Task: estimate the DFT-PBEsol result for CaGa$_3$Al (I4mm).
Answer: volume 19.9 Å³/atom